vdW-DF-cx gives Na2SnO2 (C2/m) a density of 3.93 g/cm³ and an energy above competing phases of 57 meV/atom.